Calculated properties

| Compound | Space group | System | Functional | Result |
|---|---|---|---|---|
| 15R-ZnS | R3m | (11-20) surface, 5.8 Å film | DFT (PBE) | mean nearest-neighbour distance 2.294 Å; slab thickness d between the centres of the outermost atoms 4.112 Å; separation of the closest pair of atoms 2.262 Å |
| AuCuSn2(010) surface | #58 | 10.9 Å film | DFT (PBEsol) | mean nearest-neighbour distance 2.651 Å; slab thickness d between the centres of the outermost atoms 9.330 Å; separation of the closest pair of atoms 2.611 Å |
| Cd | - | (111) film, about 13 Å thick, with Sn for the outermost Cd | DFT (PBEsol) | mean nearest-neighbour distance 3.075 Å |
| GaAl2N3(100) surface | #36 | 9.4 Å film | DFT (PBEsol) | mean nearest-neighbour distance 1.853 Å; slab thickness d between the centres of the outermost atoms 7.907 Å; separation of the closest pair of atoms 1.790 Å |
| NbMoS4 | #8 | two-dimensional (2D) nanosheet, 3 layers | PBE+D3(BJ) | mean nearest-neighbour distance 2.417 Å; geometric thickness (center to center of the outermost atoms) 14.90 Å; mean interlayer distance 5.876 Å |
| CdPbO2 | #99 | two-dimensional (2D) nanosheet, 4 layers | rev-vdW-DF2 | mean nearest-neighbour distance 2.260 Å; geometric thickness (center to center of the outermost atoms) 13.87 Å; mean interlayer distance 4.041 Å |
| WMo2(001) surface | #139 | 4.7 Å film | DFT (PBEsol) | mean nearest-neighbour distance 2.663 Å; slab thickness d between the centres of the outermost atoms 2.950 Å; separation of the closest pair of atoms 2.663 Å |
| hexagonal La2O2S | P-3m1 | (11-20) surface, 4.1 Å film | DFT (PBE) | mean nearest-neighbour distance 2.351 Å; slab thickness d between the centres of the outermost atoms 2.105 Å; separation of the closest pair of atoms 2.209 Å |
| ScAgP2S6 | #163 | two-dimensional (2D) nanosheet, 1 layer | r2SCAN+D3(BJ) | mean nearest-neighbour distance 2.156 Å; geometric thickness (center to center of the outermost atoms) 3.339 Å; unit cell dimension a 6.154 Å |
| indium(II) telluride(101) surface | #140 | 8.1 Å film | DFT (PBEsol) | mean nearest-neighbour distance 2.872 Å; slab thickness d between the centres of the outermost atoms 6.234 Å; separation of the closest pair of atoms 2.658 Å |
| iron diantimonide(001) surface | #58 | 8.3 Å film | DFT (PBE) | mean nearest-neighbour distance 2.523 Å; slab thickness d between the centres of the outermost atoms 6.511 Å; separation of the closest pair of atoms 2.469 Å |
| ordered In0.5Ga0.5Se | #160 | two-dimensional (2D) nanosheet, 3 layers | PBE+D3(BJ) | mean nearest-neighbour distance 2.572 Å; geometric thickness (center to center of the outermost atoms) 21.45 Å; mean interlayer distance 8.163 Å |
| ditantalum boride(001) surface | #60 | 11.3 Å film | DFT (PBEsol) | mean nearest-neighbour distance 2.193 Å; slab thickness d between the centres of the outermost atoms 9.262 Å; separation of the closest pair of atoms 2.152 Å |
| TiNbCN(11-20) surface | #160 | 9.3 Å film | DFT (PBE) | mean nearest-neighbour distance 2.088 Å; slab thickness d between the centres of the outermost atoms 7.776 Å; separation of the closest pair of atoms 1.981 Å |
| Bi2SSeTe | #160 | two-dimensional (2D) nanosheet, 3 layers | PBE+D3(BJ) | mean nearest-neighbour distance 2.942 Å; geometric thickness (center to center of the outermost atoms) 26.11 Å; mean interlayer distance 9.587 Å |
| ZrSnSe4 | #10 | two-dimensional (2D) nanosheet, 1 layer | PBE+D3(BJ) | mean nearest-neighbour distance 2.699 Å; geometric thickness (center to center of the outermost atoms) 3.227 Å; unit cell dimension a 3.722 Å; b-axis length 6.702 Å |
| Ga2Al2C3 | R-3m | (11-20) surface, 6.7 Å film | DFT (PBE) | mean nearest-neighbour distance 1.974 Å; slab thickness d between the centres of the outermost atoms 5.219 Å; separation of the closest pair of atoms 1.954 Å |
| SrCd2Sb2(11-20) surface | #164 | 7.1 Å film | DFT (PBEsol) | mean nearest-neighbour distance 2.922 Å; slab thickness d between the centres of the outermost atoms 5.149 Å; separation of the closest pair of atoms 2.824 Å |
| Ba3In2O6(101) surface | #139 | 4.1 Å film | DFT (PBEsol) | mean nearest-neighbour distance 2.227 Å; slab thickness d between the centres of the outermost atoms 3.494 Å; separation of the closest pair of atoms 2.076 Å |
| Hf2Zr2Se3S5 | - | two-dimensional (2D) nanosheet | DFT (PBEsol) | mean nearest-neighbour distance 2.558 Å; geometric thickness (center to center of the outermost atoms) 3.241 Å; unit cell dimension a 7.311 Å; b-axis length 12.65 Å; avg. distance from Se to its 3 NNs 2.664 Å; avg. distance from S to its 3 NNs 2.539 Å |
| wurtzite cadmium(II) selenide(10-10) surface | #186 | 7.5 Å film | DFT (PBEsol) | mean nearest-neighbour distance 2.564 Å; slab thickness d between the centres of the outermost atoms 5.517 Å; separation of the closest pair of atoms 2.523 Å |
| InAl2P2As | Imm2 | (100) surface, 4.0 Å film | DFT (PBEsol) | mean nearest-neighbour distance 2.357 Å; slab thickness d between the centres of the outermost atoms 2.631 Å; separation of the closest pair of atoms 2.295 Å |
| wurtzite gallium(III) antimonide(10-10) surface | #186 | 3.7 Å film | DFT (PBEsol) | mean nearest-neighbour distance 2.617 Å; slab thickness d between the centres of the outermost atoms 2.034 Å; separation of the closest pair of atoms 2.617 Å |
| rock-salt PbSe | Fm-3m | (001) surface, 12.4 Å film | DFT (PBE) | mean nearest-neighbour distance 2.883 Å; slab thickness d between the centres of the outermost atoms 9.233 Å; separation of the closest pair of atoms 2.870 Å |
| YScInN3(010) surface | #44 | 7.0 Å film | DFT (PBEsol) | mean nearest-neighbour distance 2.275 Å; slab thickness d between the centres of the outermost atoms 4.679 Å; separation of the closest pair of atoms 2.215 Å |
| TaNbN(100) surface | #129 | 4.7 Å film | DFT (PBEsol) | mean nearest-neighbour distance 2.063 Å; slab thickness d between the centres of the outermost atoms 3.174 Å; separation of the closest pair of atoms 1.991 Å |
| rock-salt yttrium monoantimonide(001) surface | #225 | 15.5 Å film | DFT (PBE) | mean nearest-neighbour distance 3.061 Å; slab thickness d between the centres of the outermost atoms 12.65 Å; separation of the closest pair of atoms 3.000 Å |
| Sn3ZnO4 | #25 | two-dimensional (2D) nanosheet, 1 layer | PBE+D3(BJ) | mean nearest-neighbour distance 2.106 Å; geometric thickness (center to center of the outermost atoms) 2.405 Å; unit cell dimension a 4.057 Å; b-axis length 7.330 Å |
| ScInGaN3(100) surface | #11 | 11.1 Å film | DFT (PBE) | mean nearest-neighbour distance 2.107 Å; slab thickness d between the centres of the outermost atoms 10.03 Å; separation of the closest pair of atoms 1.938 Å |
| ScNbC2(11-20) surface | #166 | 8.0 Å film | DFT (PBE) | mean nearest-neighbour distance 2.169 Å; slab thickness d between the centres of the outermost atoms 6.368 Å; separation of the closest pair of atoms 2.068 Å |
| PdPtSi2(100) surface | #31 | 5.4 Å film | DFT (PBE) | mean nearest-neighbour distance 2.401 Å; slab thickness d between the centres of the outermost atoms 3.392 Å; separation of the closest pair of atoms 2.384 Å |
| Hf2TiCN2(11-20) surface | #156 | 6.3 Å film | r2SCAN meta-GGA | mean nearest-neighbour distance 2.074 Å; slab thickness d between the centres of the outermost atoms 4.684 Å; separation of the closest pair of atoms 1.993 Å |